First-principles data

Cd4Mg2S3Se3 [P3m1], pressurized to 3 GPa; PBEsol (remark: doubtful); direction-averaged optical dielectric constant 5.934; isotropically averaged refractive index n(λ → ∞) 2.436
AlGaBAs3 [P3m1], pressurized to 10 GPa; r2SCAN; frequency of the lowest Γ-point optical mode (negative values denote imaginary frequencies) 54.65 cm^-1
Co2CsP2 [I4/mmm]; PBEsol; frequency of the lowest Γ-point optical mode (negative values denote imaginary frequencies) 75.58 cm^-1
Zn3CdO4 [P-4m2], -1% uniaxial deformation along [001]; PBEsol; frequency of the lowest Γ-point optical mode (negative values denote imaginary frequencies) 63.85 cm^-1
ScLuB2O6 [R-3]; r2SCAN; density 5.276 g/cm³; average nearest-neighbor distance 1.538 Å; length of lattice vector a 4.838 Å; c-axis length 15.72 Å; average distance from the Sc site to its 6 nearest neighbors 2.121 Å
InGaAl2Sb2As2 [Cm]; r2SCAN+D3(BJ)-ATM; formation energy -0.33 eV/atom
AlZn [R-3m]; WC (remark: doubtful); average Fermi velocity 11.50 10⁵ m/s
HfAu5Al4 [P4/mmm]; r2SCAN; formation energy -0.33 eV/atom
SiSn [P-6m2], at 1 GPa; GFN1-xTB (tight binding); volume per atom 26.9 Å^3/atom
PdFrH [Cmcm]; BEEF-vdW; average electron effective mass 0.54 m0
B3As2Sb [Imm2], (010) biaxial strain, ε = -1.2%; r2SCANh; theoretical Eg 1.34 eV
CaVO2 [R-3m]; HSEsol (remark: not the ground state); theoretical Eg 1.50 eV
Sr6CuN [C2/m]; PET-MAD-S 1.6 (machine-learned potential); arithmetic mean of the Voigt and Reuss shear moduli 11.39 GPa; E_VRH 28.32 GPa; Voigt-Reuss-Hill Poisson ratio ν_VRH 0.244; polycrystalline P-wave velocity 3.238 km s⁻¹; polycrystalline transverse sound velocity 1.885 km s⁻¹; Debye temperature from elastic constants 183.4 K
Sr2SbBr [R-3m]; PET-OMAD-S (machine-learned potential); formation energy -1.52 eV/atom
AlBiF6 [R-3]; PBEsol+D3 (remark: doubtful: it relaxed to a cell whose proportions differ from the given one's by over 8%); volume per atom 13.0 Å^3/atom
Sn2Ge2STe2Se [Pm]; r2SCAN+rVV10; volume per atom 27.5 Å^3/atom
AlSiCN [P3m1], (0001) biaxial strain, ε = -2.4%; r2SCAN; strain along the (0001) plane normal 0.831 %
InCuPt2 [I4/mmm]; WC; density of electronic states g(E) within roughly 0.2 eV on either side of the Fermi level 0.284 states/eV per atom; average Fermi velocity 9.313 10⁵ m/s
CuCa2N2 [C2/m]; B1WC; theoretical Eg 1.27 eV
Cu4Zn5 [I4/mmm], pressurized to 8 GPa; PBEsol (remark: without LO-TO splitting); top zone-centre optical mode 228 cm^-1
Co2IrLa [R-3m], with the lattice vectors of LaFeCo2; PBEsol (remark: without LO-TO splitting); top zone-centre optical mode 290 cm^-1
Ta5Ti [P2/m]; HSE12+SOC; theoretical Eg 0.00 eV
In2Cd3Zn2S8 [F222]; HSE06 (remark: doubtful: it includes the strain energy of another functional's geometry); mixing enthalpy with respect to I-4m2 Zn5In2S8 and I-4m2 Cd5In2S8 6.391 meV atom⁻¹
MoZrSe3Te [P3m1]; r2SCAN+rVV10 (remark: without LO-TO splitting); top zone-centre optical mode 298 cm^-1